DFT results

Q: What does DFT-PBEsol give for orthorhombic CuPS (010) (space group Pnma) (slab thickness = 5.3 Å)?
A: The E_vac − E_VBM is 4.98 eV.